DFT results

DFT-r2SCAN run on RbBiO3 in Pn-3 finished: calculated minimum direct band gap = 1.04 eV
DFT-r2SCAN run on (310) NbO-type MoN surface finished: γ_surf = 2.08 J/m²
r²SCAN+rVV10 run on (0001) ScMgAl2 surface in P3m1, trigonal finished: γ_surf = 0.98 J/m²
linear response in r²SCAN run on Nb2B2C in R-3m, spin-orbit: if heavy finished: λe-ph = 0.79